Computed values

| formula | symmetry | theory | longitudinal speed of sound in a polycrystal [km/s] | transverse speed of sound in a polycrystal [km/s] | elastic Debye temperature [K] |
|---|---|---|---|---|---|
| Heusler YCu2In | Fm-3m | PET-OMAD-S (machine-learned potential) | 4.211 | 2.163 | 277.9 |